At the DFT-r2SCAN level, La2YGa (Cmcm, no. 63) (remark: metallic, and in good metals electrons carry most of the heat) shows a ratio of bulk modulus to shear modulus of 1.73, a longitudinal elastic wave velocity (vl) of 3.22 km/s, a transverse wave speed cT of 1.84 km/s, an average elastic wave velocity vm of 2.05 km/s, a θD of 191 K and a κL,min of 0.38 W m-1 K-1.
According to DFT-r2SCAN, Ti4Ga2CO (P-3m1, no. 164) (remark: metallic, and in good metals electrons carry most of the heat) has a ratio of bulk modulus to shear modulus of 1.52, a longitudinal elastic wave velocity (vl) of 7.28 km/s, a transverse wave speed cT of 4.31 km/s, an average elastic wave velocity vm of 4.78 km/s, a θD of 602 K and a κL,min of 1.6 W m-1 K-1.
At the r2SCAN+rVV10 level, C30H28B2N2O4 (P-1, no. 2) shows a ratio of bulk modulus to shear modulus of 2.53, a longitudinal elastic wave velocity (vl) of 3.71 km/s, a transverse wave speed cT of 1.89 km/s, an average elastic wave velocity vm of 2.12 km/s, a θD of 305 K and a κL,min of 0.98 W m-1 K-1.
At the DFT-r2SCAN level, MnAu2Zn3 (Cmmm, no. 65) (remark: metallic, and in good metals electrons carry most of the heat) shows a ratio of bulk modulus to shear modulus of 3.34, a longitudinal elastic wave velocity (vl) of 3.78 km/s, a transverse wave speed cT of 1.75 km/s, an average elastic wave velocity vm of 1.97 km/s, a θD of 237 K and a κL,min of 0.66 W m-1 K-1.